Simulation summary

When InGa2Al3As3P3 (P1) is calculated with r²SCAN (remark: doubtful: it includes the strain energy of another functional's geometry), the heat of formation is -0.5 eV per atom. We ran optB88-vdW on SnGe2Sb6S3Te9 (Cm, monoclinic) (remark: doubtful: it includes the strain energy of another functional's geometry) and found that its heat of formation is -0.2 eV per atom. We ran LDA on a Hf2CN(010) slab (Pmmn, orthorhombic) (thickness t = 6.8 Å) and found that its vacuum work function is 3.0 eV. When the (100) surface of HgTe (I-4m2) (5.9 Å film) is calculated with GGA-PBEsol, the surface formation energy is 0.2 J/m2. We ran r²SCAN+rVV10 on N substituting for As (next to 4 Ga) in InGa2AlAs4 (R3m) (1 in 16) (remark: doubtful: it includes the strain energy of another functional's geometry) and found that its energy of substitution is 1.6 eV. We ran GGA-PBEsol on a LaScSb(100) slab (I4/mmm, tetragonal) (thickness t = 9.0 Å) and found that its vacuum work function is 3.3 eV. We ran GGA-PBEsol on YInScAlN4 (Cm, monoclinic) and found that its cell volume per atom is 14 Å³/atom. When a Ru2PAs(100) slab (Pmn21, orthorhombic) (thickness t = 8.0 Å) is calculated with GGA-PBEsol, the vacuum work function is 4.8 eV. When the (001) surface of Ta2VSi6 (C222) (19.4 Å film) is calculated with GGA-PBEsol, the average nearest-neighbor distance is 2.520 Å, the film thickness measured between the outermost atomic centers is 17.32 Å and the shortest nearest-neighbor distance is 2.484 Å. We ran PBE+D3(BJ) on an isolated sheet of Mn2FeO6 (Cmce, orthorhombic) (1 layer thick) (remark: not the ground state) and found that its cleavage energy is 0.2 J/m2. We ran HSE03 on a TiWO5(100) slab (Pmn21, orthorhombic) (thickness t = 7.6 Å) and found that its calculated minimum direct energy gap is 3.582 eV. We ran GGA-PBE on a (110) slab of chromium niobate (CrNbO4) (I41md, tetragonal) (thickness t = 7.0 Å) and found that its ionisation energy is 6.1 eV. When a sheet of W2MoS3Se3 (Cm) (2 layers) is calculated with PBE+D3(BJ), the cleavage energy is 0.6 J/m2. We ran r²SCAN on In3P2As (I-4m2) and found that its bulk modulus B0 is 65 GPa. When TiRuO3 (R3c, rhombohedral) is calculated with GGA-PBEsol, the directionally averaged hole effective mass (harmonic mean) is 0.597 m₀. When P_Se in W4S7Se (P3m1, trigonal) (substituted fraction x = 1/4) is calculated with r²SCAN+rVV10, the energy of substitution is 1.3 eV.